Simulation summary

1. CsRbO2 in Imm2, (100) surface, 10.5 Å film: DFT-PBEsol ionization potential 2.0 eV
2. orthorhombic ZnHg2Cd2S5 in Imm2: PET-OMat-S (machine-learned potential) volume 25 Å³ per atom